DFT results

diffusion of lanthanum in bulk rhodium / r2SCAN (remark: this method missed its lab check) / total activation energy for diffusion: 2.70 eV